DFT results

* zinc-blende gallium(III) arsenide (F-43m), gallium vacancy (V<sub>Ga</sub>), ground-state configuration in each charge state: DD-r2SCAN isotropic principal value of the elastic dipole (positive if it expands the crystal) (charge -3, Fermi level at the valence band top) -5.8 eV
* diamond cubic elemental silicon, substitutional tantalum dopant (Ta<sub>Si</sub>), ground-state configuration in each charge state: DD-r2SCAN isotropic principal value of the elastic dipole (positive if it expands the crystal) (charge -1, Fermi level at the valence band top) 5.9 eV